DFT results

At the r2SCAN level, NaMg4V3O12 (I-42d) shows a largest longitudinal piezoelectric stress constant of 0.12 C/m2, a maximum longitudinal piezoelectric strain coefficient of 1.0 pC/N, a highest shear-mode piezoelectric charge coefficient of 1.8 pC/N, a magnitude of the piezoelectric charge constant under hydrostatic pressure of 0.0 pC/N, an effective g33 along the optimum direction of 12.7 mV m/N and a highest electromechanical coupling constant K² (thickness mode) of 0.1 %.